S-MgCuAl2 by r2SCAN -> ρ_calc 3.63 g cm⁻³, ΔE vs. competing phases -34 meV atom⁻¹, cohesive energy of the solid 3.39 eV/atom, total density of states (TDOS) at EF 0.27 per eV per atom
chalcopyrite MgSiN2 in I-42d by r2SCAN -> ρ_calc 3.16 g cm⁻³, ΔE vs. competing phases 33 meV atom⁻¹, cohesive energy of the solid 5.33 eV/atom; vs experiment: MgSiN2 (Pna21): density 3.12 g/cm³ (X-ray density, X-ray powder diffraction)